Computed values

- B2 TiRu (space group Pm-3m): WC density of states within about 0.4 eV of the Fermi level 0.299 states/eV per atom